Relaxed structures from a DFT study of Al substituting for Ni at the (110) twin boundary in MnP-type NiSi

They can include metastable forms and reference structures, such as a clean host or a free molecule. Learned potentials proposed many of the starting structures, and made any amorphous part.

A slab (72 Ni and 72 Si atoms), relaxed in r2SCAN with the first 24 atoms held:
144
Lattice="5.5689 6.1081 0 -5.5689 6.1081 0 0 0 37.12" pbc="T T F"
Si -1.821 2.359 17.306
Si -1.821 8.467 17.306
Ni 0.339 1.717 17.931
Ni -2.386 4.613 17.909
Ni 3.183 4.613 17.909
Ni 0.339 7.825 17.931
Si 1.032 3.9 18.268
Si 1.032 10.008 18.268
Si -3.737 6.305 18.835
Si 1.832 6.305 18.835
Ni -0.304 5.476 19.248
Ni -3.089 8.527 19.225
Ni 2.48 8.527 19.225
Ni -0.304 11.584 19.248
Si -0.96 3.261 19.644
Si -0.96 9.369 19.644
Si -1.754 6.962 20.218
Si 3.815 6.962 20.218
Ni -2.452 4.786 20.535
Ni 3.117 4.786 20.535
Ni 0.395 1.574 20.56
Ni 0.395 7.682 20.56
Si -4.607 5.432 21.175
Si 0.962 5.431 21.175
Si -1.463 5.549 6.399
Si 3.904 5.842 6.51
Ni 0.343 0.696 6.902
Ni 3.124 3.76 6.935
Ni -2.413 3.603 6.968
Ni 0.22 6.867 7.028
Si 1.022 8.964 7.132
Si 1.133 2.743 7.306
Si -3.719 5.322 7.534
Si 1.689 5.284 7.529
Ni 2.494 7.386 8.036
Ni -0.32 4.436 8.137
Ni -0.305 10.605 8.055
Si -1.216 6.804 8.67
Si 4.656 6.779 8.689
Si -1.896 9.093 8.912
Si -1.852 2.982 9.031
Ni 0.345 8.393 9.41
Ni 0.353 2.336 9.55
Ni -2.461 5.229 9.532
Ni 3.144 5.279 9.467
Si 0.968 4.571 9.987
Si 0.934 10.638 9.954
Si -3.649 7.009 10.336
Si 1.869 7.005 10.325
Ni 2.472 3.128 10.888
Ni -0.345 6.248 10.855
Ni 5.251 6.249 10.865
Ni 2.438 9.248 10.947
Si -0.949 2.391 11.425
Si -0.899 8.511 11.359
Si 3.72 4.851 11.746
Si -1.849 4.849 11.79
Ni 0.356 4.099 12.242
Ni -2.423 7.113 12.332
Ni 3.109 7.094 12.318
Ni 0.353 10.233 12.254
Si -4.615 6.386 12.766
Si 0.92 6.365 12.764
Si 1.861 2.704 13.169
Si 1.846 8.812 13.185
Ni -0.328 1.978 13.684
Ni -3.113 4.966 13.71
Ni 2.451 4.963 13.688
Ni -0.33 8.088 13.667
Si -0.927 10.348 14.143
Si -0.919 4.233 14.153
Si -1.829 6.66 14.604
Si 3.729 6.66 14.596
Ni -5.217 5.937 15.034
Ni 0.355 5.938 15.04
Ni -2.432 2.811 15.082
Ni -2.429 8.922 15.069
Si 0.948 2.056 15.614
Si 0.942 8.166 15.608
Si -3.68 4.533 15.969
Si 1.894 4.534 15.962
Ni -0.317 3.791 16.379
Ni -0.321 9.9 16.376
Ni -3.12 6.759 16.517
Ni 2.446 6.759 16.517
Si -0.886 6.076 17.001
Si 4.683 6.075 16.999
Si 1.893 3.037 21.463
Si 1.899 9.143 21.469
Ni -0.347 3.726 21.952
Ni -0.338 9.831 21.961
Ni -3.108 6.863 22.107
Ni 2.465 6.86 22.119
Si -0.891 1.497 22.51
Si -0.893 7.6 22.5
Si -1.843 5.132 22.867
Si 3.735 5.13 22.861
Ni -2.433 2.907 23.434
Ni -5.219 5.881 23.413
Ni 0.355 5.888 23.407
Ni -2.436 9.011 23.42
Si 0.95 3.627 23.856
Si 0.963 9.741 23.869
Si -3.728 7.319 24.329
Si 1.866 7.316 24.355
Ni -0.324 8.048 24.739
Ni -0.341 1.939 24.762
Ni -3.113 5.064 24.806
Ni 2.457 5.063 24.777
Si -0.934 5.797 25.311
Si 4.652 5.811 25.347
Si -1.875 3.334 25.703
Si -1.837 9.462 25.656
Ni 0.33 4.069 26.107
Ni 0.369 10.204 26.13
Ni -2.44 7.203 26.2
Ni 3.138 7.193 26.272
Si 0.909 1.814 26.715
Si 0.913 7.934 26.702
Si 1.802 5.495 27.035
Si -3.689 5.498 27.141
Ni 2.438 3.259 27.545
Ni -0.337 6.185 27.588
Ni 2.446 9.354 27.632
Ni 5.279 6.208 27.655
Si -0.942 3.959 28.028
Si -0.986 10.089 27.989
Si -1.854 7.636 28.436
Si 3.808 7.681 28.582
Ni 3.131 5.515 28.812
Ni 0.379 2.338 28.918
Ni 0.305 8.45 28.855
Ni -2.42 5.368 29.053
Si 1.105 6.224 29.504
Si -4.528 6.293 29.595
Si 1.941 3.86 29.867
Si 1.604 10.004 29.892
Ni -0.43 10.826 30.021
Ni -0.179 4.535 30.059
Ni -3.134 7.85 30.202
Ni 2.316 7.916 30.186
Ni -0.875 6.853 30.36
Si -1.695 3.218 30.718
Si -1.305 8.991 30.788

A slab (1 Al, 71 Ni and 72 Si atoms), relaxed in r2SCAN with the first 24 atoms held:
144
Lattice="5.5689 6.1081 0 -5.5689 6.1081 0 0 0 37.12" pbc="T T F"
Si -1.821 2.359 17.306
Si -1.821 8.467 17.306
Ni 0.339 1.717 17.931
Ni -2.386 4.613 17.909
Ni 3.183 4.613 17.909
Ni 0.339 7.825 17.931
Si 1.032 3.9 18.268
Si 1.032 10.008 18.268
Si -3.737 6.305 18.835
Si 1.832 6.305 18.835
Ni -0.304 5.476 19.248
Ni -3.089 8.527 19.225
Ni 2.48 8.527 19.225
Ni -0.304 11.584 19.248
Si -0.96 3.261 19.644
Si -0.96 9.369 19.644
Si -1.754 6.962 20.218
Si 3.815 6.962 20.218
Ni -2.452 4.786 20.535
Ni 3.117 4.786 20.535
Ni 0.395 1.574 20.56
Ni 0.395 7.682 20.56
Si -4.607 5.432 21.175
Si 0.962 5.431 21.175
Si -1.677 5.712 6.491
Si 3.892 5.712 6.49
Ni 0.269 0.663 6.888
Ni -2.465 3.624 6.942
Ni 3.104 3.624 6.942
Ni 0.269 6.771 6.888
Si 0.973 2.78 7.088
Si 0.973 8.888 7.088
Si -3.853 5.215 7.542
Si 1.716 5.216 7.542
Ni -3.096 7.352 8.02
Ni 2.473 7.353 8.02
Ni -0.346 4.445 8.07
Ni -0.346 10.553 8.07
Si -0.965 6.737 8.691
Si 4.604 6.737 8.691
Si -1.858 2.966 8.977
Si -1.858 9.074 8.977
Ni 0.362 2.297 9.463
Ni -2.451 5.241 9.475
Ni 3.118 5.241 9.475
Ni 0.362 8.406 9.463
Si 0.936 4.533 9.973
Si 0.936 10.641 9.973
Si -3.679 6.99 10.335
Si 1.89 6.99 10.335
Ni 2.451 3.127 10.917
Ni -0.331 6.238 10.872
Ni 5.238 6.238 10.872
Ni 2.451 9.235 10.918
Si -0.925 2.392 11.378
Si -0.925 8.5 11.378
Si -1.856 4.841 11.763
Si 3.713 4.841 11.763
Ni 0.349 4.102 12.25
Ni -2.437 7.092 12.316
Ni 3.132 7.092 12.316
Ni 0.349 10.21 12.25
Si -4.626 6.368 12.77
Si 0.943 6.368 12.77
Si 1.857 2.695 13.176
Si 1.858 8.803 13.176
Ni -0.328 1.973 13.664
Ni -3.115 4.956 13.698
Ni 2.454 4.956 13.697
Ni -0.328 8.081 13.664
Si -0.922 4.231 14.151
Si -0.922 10.339 14.151
Si -1.835 6.656 14.596
Si 3.734 6.656 14.596
Ni -5.215 5.936 15.037
Ni 0.354 5.935 15.037
Ni -2.43 2.81 15.075
Ni -2.43 8.918 15.074
Si 0.943 2.055 15.607
Si 0.942 8.163 15.608
Si -3.677 4.532 15.966
Si 1.892 4.532 15.966
Ni -0.318 3.79 16.38
Ni -0.319 9.898 16.38
Ni -3.121 6.758 16.513
Ni 2.448 6.758 16.513
Si -0.886 6.076 16.999
Si 4.683 6.076 17
Si 1.893 3.038 21.468
Si 1.899 9.144 21.47
Ni -0.344 3.728 21.959
Ni -0.343 9.835 21.954
Ni -3.108 6.864 22.107
Ni 2.462 6.867 22.111
Si -0.896 1.504 22.509
Si -0.895 7.605 22.501
Si -1.839 5.135 22.862
Si 3.727 5.134 22.858
Ni -2.432 2.91 23.446
Ni -5.222 5.888 23.405
Ni 0.359 5.889 23.406
Ni -2.437 9.018 23.431
Si 0.965 9.742 23.849
Si 0.949 3.637 23.869
Si -3.747 7.333 24.317
Si 1.861 7.319 24.345
Ni -0.321 8.045 24.741
Ni -0.35 1.952 24.775
Ni -3.11 5.075 24.794
Ni 2.464 5.069 24.799
Si -0.925 5.798 25.309
Si 4.648 5.816 25.317
Si -1.884 3.354 25.728
Si -1.83 9.461 25.676
Ni 0.339 4.087 26.137
Ni 0.384 10.214 26.083
Ni -2.447 7.204 26.165
Ni 3.144 7.206 26.251
Si 0.894 1.84 26.732
Si 0.924 7.931 26.703
Si -3.697 5.494 27.124
Si 1.88 5.471 27.083
Ni 2.434 3.242 27.579
Ni -0.299 6.176 27.614
Ni 5.27 6.225 27.633
Ni 2.417 9.347 27.68
Si -0.88 10.104 27.958
Si -0.95 3.944 28.05
Si -1.897 7.612 28.328
Si 3.758 7.616 28.568
Ni 3.221 5.372 28.949
Ni 0.227 8.341 28.931
Ni 0.324 2.311 29.028
Ni -2.425 5.395 29.047
Si 1.176 6.214 29.452
Si -4.574 6.203 29.572
Si 1.833 3.798 29.922
Si 1.42 9.995 29.946
Ni -0.247 4.666 30.112
Ni -3.061 7.75 30.194
Ni 2.288 7.964 30.172
Al -1.298 9.524 30.395
Si -1.069 6.72 30.547
Si -1.627 3.122 30.635

A slab (72 Ni and 72 Si atoms), relaxed in r2SCAN with the first 24 atoms held:
144
Lattice="5.5689 6.1081 0 -5.5689 6.1081 0 0 0 37.12" pbc="T T F"
Si -1.821 2.359 17.306
Si -1.821 8.467 17.306
Ni 0.339 1.717 17.931
Ni -2.386 4.613 17.909
Ni 3.183 4.613 17.909
Ni 0.339 7.825 17.931
Si 1.032 3.9 18.268
Si 1.032 10.008 18.268
Si -3.737 6.305 18.835
Si 1.832 6.305 18.835
Ni -0.304 5.476 19.248
Ni -3.089 8.527 19.225
Ni 2.48 8.527 19.225
Ni -0.304 11.584 19.248
Si -0.96 3.261 19.644
Si -0.96 9.369 19.644
Si -1.754 6.962 20.218
Si 3.815 6.962 20.218
Ni -2.452 4.786 20.535
Ni 3.117 4.786 20.535
Ni 0.395 1.574 20.56
Ni 0.395 7.682 20.56
Si -4.607 5.432 21.175
Si 0.962 5.431 21.175
Si -1.679 5.713 6.491
Si 3.891 5.713 6.491
Ni 0.267 0.664 6.888
Ni -2.466 3.625 6.942
Ni 3.103 3.626 6.942
Ni 0.267 6.772 6.888
Si 0.972 2.781 7.088
Si 0.972 8.889 7.088
Si -3.855 5.217 7.542
Si 1.714 5.217 7.542
Ni -3.097 7.354 8.02
Ni 2.472 7.354 8.02
Ni -0.347 4.446 8.071
Ni -0.347 10.554 8.071
Si -0.966 6.738 8.692
Si 4.603 6.738 8.691
Si -1.86 2.967 8.978
Si -1.859 9.075 8.978
Ni 0.361 2.298 9.463
Ni -2.452 5.242 9.476
Ni 3.117 5.242 9.475
Ni 0.361 8.406 9.463
Si 0.935 4.534 9.973
Si 0.935 10.642 9.973
Si -3.68 6.991 10.335
Si 1.889 6.991 10.335
Ni 2.45 3.128 10.918
Ni -0.332 6.239 10.873
Ni 5.237 6.239 10.872
Ni 2.45 9.236 10.918
Si -0.926 2.392 11.378
Si -0.926 8.501 11.378
Si -1.857 4.842 11.763
Si 3.712 4.842 11.762
Ni 0.348 4.102 12.25
Ni -2.438 7.093 12.316
Ni 3.131 7.093 12.316
Ni 0.348 10.21 12.251
Si -4.627 6.368 12.77
Si 0.942 6.368 12.77
Si 1.857 2.696 13.176
Si 1.857 8.804 13.176
Ni -0.329 1.973 13.664
Ni -3.115 4.957 13.698
Ni 2.454 4.957 13.697
Ni -0.329 8.081 13.664
Si -0.923 4.231 14.151
Si -0.923 10.339 14.151
Si -1.835 6.656 14.596
Si 3.734 6.656 14.596
Ni -5.215 5.936 15.037
Ni 0.354 5.935 15.037
Ni -2.43 2.81 15.075
Ni -2.43 8.918 15.074
Si 0.942 2.055 15.607
Si 0.942 8.164 15.608
Si -3.677 4.532 15.966
Si 1.892 4.532 15.965
Ni -0.318 3.79 16.38
Ni -0.319 9.899 16.38
Ni -3.121 6.759 16.513
Ni 2.447 6.759 16.513
Si -0.886 6.076 16.999
Si 4.683 6.076 17
Si 1.897 3.036 21.472
Si 1.899 9.142 21.472
Ni -0.343 3.725 21.961
Ni -0.34 9.829 21.957
Ni -3.109 6.865 22.106
Ni 2.463 6.861 22.112
Si -0.894 1.502 22.512
Si -0.898 7.601 22.505
Si -1.846 5.131 22.866
Si 3.733 5.127 22.854
Ni -2.436 2.905 23.445
Ni -5.218 5.885 23.399
Ni 0.354 5.88 23.403
Ni -2.436 9.012 23.441
Si 0.948 3.627 23.872
Si 0.958 9.739 23.862
Si -3.743 7.323 24.324
Si 1.859 7.31 24.339
Ni -0.327 8.044 24.745
Ni -0.347 1.944 24.775
Ni -3.117 5.062 24.803
Ni 2.466 5.059 24.782
Si -0.93 5.795 25.309
Si 4.654 5.79 25.308
Si -1.883 3.339 25.722
Si -1.835 9.46 25.709
Ni 0.336 4.084 26.132
Ni 0.369 10.185 26.12
Ni -2.449 7.198 26.177
Ni 3.151 7.187 26.241
Si 0.899 1.845 26.748
Si 0.94 7.901 26.681
Si -3.709 5.489 27.123
Si 1.881 5.454 27.067
Ni 2.438 3.242 27.6
Ni -0.312 6.148 27.591
Ni 5.255 6.21 27.593
Ni 2.424 9.338 27.661
Si -0.957 3.948 28.048
Si -0.872 10.096 28.059
Si -1.897 7.618 28.35
Si 3.776 7.619 28.553
Ni 0.29 8.254 28.842
Ni 3.196 5.419 28.908
Ni 0.322 2.35 29.024
Ni -2.469 5.362 29.043
Si -4.645 6.154 29.538
Si 1.178 6.188 29.458
Si 1.348 9.922 29.896
Si 1.889 3.78 30.049
Ni -0.268 4.714 30.113
Ni -1.476 9.309 30.086
Ni -3.177 7.636 30.154
Ni 2.31 7.93 30.166
Si -1.056 6.867 30.526
Si -1.659 3.166 30.573
